{"formula": "orthorhombic Ti3SiO8", "sg": "Immm, #71", "xc": "PBEsol", "formation energy [eV/atom]": -3.02}
{"formula": "rhombohedral In2SeS", "sg": "R3m, #160", "case": "isolated sheet, 1L", "xc": "PBE+D3(BJ)", "remark": "doubtful", "electron affinity [eV]": 4.33}
{"formula": "monoclinic Sc3Y2AlN6", "sg": "C2, #5", "xc": "PET-OMat-S+D3(BJ) (machine-learned potential)", "bulk modulus [GPa]": 172}
{"formula": "tetragonal RuPdZnPb(1 1 0)", "sg": "P4mm, #99", "case": "6.8-Å-thick slab", "xc": "PBEsol", "surface energy [J/m2]": 1.01}
{"formula": "tetragonal AgAu", "sg": "P4/mmm, #123", "xc": "r2SCAN", "density of states within about 0.4 eV of the Fermi level [states/eV per atom]": 0.246}
{"formula": "orthorhombic TlGaTeSe", "sg": "Ama2, #40", "case": "P on the Se site (site 2 of 2), 1 out of 8", "xc": "r2SCAN", "lattice constant a [Å]": 6.670, "lattice constant b [Å]": 11.73, "lattice constant c [Å]": 11.80, "mean distance from the doped site to its 2 nearest neighbours [Å]": 2.366, "change in volume per atom [%]": -1.778}
{"formula": "Al3BN4", "case": "sheet", "xc": "PBEsol", "mean in-plane Young's modulus of the sheet [N/m]": 135.2}
{"formula": "orthorhombic W2MoSi6", "sg": "C222, #21", "case": "neutral W vacancy, 36-atom cell, μi = μi(pure element)", "xc": "PBE", "formation energy [eV]": 2.12}
{"formula": "tetragonal SnSi4Ge5", "sg": "I-4m2, #119", "case": "neutral Si interstitial, 30-atom cell, μi = μi(pure element)", "xc": "PET-MAD-S 1.6 (machine-learned potential)", "formation energy [eV]": 3.86}
{"formula": "hexagonal TaNbC2(11-20)", "sg": "P-6m2, #187", "case": "6.1-Å-thick slab", "xc": "r2SCAN", "computed band gap [eV]": 0.00}
{"formula": "tetragonal Ti2CN(1 1 0)", "sg": "P4/mmm, #123", "case": "4.2-Å-thick slab", "xc": "PBE", "work function [eV]": 3.23}
{"formula": "NbMoAs2", "sg": "Imm2", "case": "(100) surface, 6.7 Å film", "xc": "LDA", "mean distance to the nearest neighbour [Å]": 2.500, "distance between the film's outermost nuclei [Å]": 5.358, "shortest distance between two atoms [Å]": 2.462}
{"formula": "Ta2AsP", "sg": "Imm2", "xc": "r2SCAN", "remark": "doubtful: it includes the strain energy of another functional's geometry", "formation energy [eV/atom]": -0.82}
{"formula": "trigonal HfNbCrN3", "sg": "P3m1, #156", "case": "neutral N vacancy (next to 3 Cr), 24-site supercell", "xc": "PBE", "remark": "doubtful: the cells may differ in a second way, such as a distortion that only some of them made, so their differences needn't come from the stated change", "density of states within about 0.4 eV of the Fermi level [states/eV per atom]": 0.397, "spin polarisation near the Fermi level [%]": -4.31, "net spin moment of the cell [μB]": 8.038, "largest spin moment on one atom [μB]": 2.019}
{"formula": "GeS", "sg": "R3m", "case": "neutral Cu interstitial, 32-atom cell, S-rich", "xc": "PET-OMAD-S (machine-learned potential)", "formation energy [eV]": 0.97}
{"formula": "HfSnSe4", "sg": "P2/m", "case": "sheet, 3 layers", "xc": "r2SCAN+D3(BJ)", "work function [eV]": 6.15}